DFT results

Within PBEsol (partly with r²SCAN force constants) + T-matrix and Boltzmann transport, W on Si's site in 4H-SiC (P63mc) (4H polytype, quasi-cubic (k) Si site, neutral, 2 unpaired electrons, 1e20 defects/cm³, averaged over directions) (remark: the same calculation in r2SCAN missed its lab check; leaves out scattering by the defect's spin or reorientation; from a small supercell, whose images affect the defect strongly) is found to have a relative reduction in κph (300 K) of 71 % and an excess thermal resistivity at 300 K of 5.6 m K/kW.